{"formula": "ZnSiSb2", "sg": "I-42d", "xc": "M06-2X", "calculated electronic band gap [eV]": 3.06}